compound; symmetry; system; theory; median mean free path Λ of thermal energy carriers [nm]; median group velocity v_g of the heat carriers [km s⁻¹]; median τ of heat-carrying phonons [ps]
Y3InS6; Pnnm, No. 58; 600 K; DFT (r2SCAN); 3.3; 2.2; 1.6
Ba2GeSe4; Ama2, No. 40; 600 K; r2SCAN+rVV10; 3.7; 1.4; 2.2
AgPdRhO4; Imma, No. 74; 600 K; DFT (r2SCAN); 5.2; 2.2; 2.2
ScGe2; Cmcm; at 300 K; DFT (r2SCAN); 32; 2.8; 11